Simulation summary

BH2 adsorbed on Cl-precovered Rh(211) with 5.6 Cl atoms per nm², A = 1.07 nm² by rev-vdW-DF2 → shortest B–Rh bond length between adsorbate and surface 2.02 Å, shortest H–Rh bond length between adsorbate and surface 1.72 Å, longest boron-hydrogen bond length in the adsorbate 1.45 Å